First-principles data

crystal	space group	system	theory	remark	result
Co2NiSi5V	P3m1, No. 156	(11-20) surface plane, 3.8 Å film	r2SCAN+rVV10	-	surface energy 2.25 J/m2
Ti3Ni4	R-3	Bi substituting for Ti, 1 in 12	HSE	doubtful: the cells may differ in a second way, such as a distortion that only some of them made, so their differences needn't come from the stated change	substitution energy 0.75 eV
BiScSe3	P2_1/m, No. 11	-	r²SCAN	-	computed smallest direct gap 1.414 eV
Te3V	P2_1/m, No. 11	isolated sheet, 1 layer	HSE06+D3(BJ)	doubtful: the run may have ended in a false, metastable or unconverged electronic or spin state	largest spin moment on one atom 1.616 μB
RuTaTi4	C2/m, No. 12	(110) surface plane, 11.6 Å film	optB88-vdW	doubtful: it includes the strain energy of another functional's geometry	surface energy 2.40 J/m2
WFe5Al4	P4/mmm	(101) surface, 11.3 Å film	PET-OMat-S (machine-learned potential)	-	surface energy 2.44 J/m2
Co2Ni3As2	-	(010) film, about 11 Å thick (on the ordered crystal's own axes)	r²SCAN	doubtful: the cell isn't fully relaxed	net moment 0.45 μB/atom
AgAu2Cu2Pd2	C2/m, No. 12	(001) surface plane, 11.8 Å film	r²SCAN	-	work function 4.75 eV
AsS2Tl	P-1, No. 2	isolated sheet, 1 layer	SG4	-	ionization energy 4.78 eV
CaPd4In2	I4/mcm	(101) surface, 11.6 Å film	HISS	-	work function 3.92 eV
Al4GePt3Sr2	P-4m2, No. 115	lead dopant on a germanium site (Pb_Ge), 1 in 4	HSE	-	substitution energy 0.78 eV
NbW3Co3NiGe4	Pm	-	r2SCAN+rVV10	-	density of states within about 0.4 eV of the Fermi level 0.632 states/eV per atom; energy of mixing from NbW3Ni4Ge4 and NbW3Co4Ge4 in the Pm structure 5.821 meV/atom